- PbNb2O6 (C2/c): an optimally tuned hybrid with spin-orbit coupling calculated bandgap 4.14 eV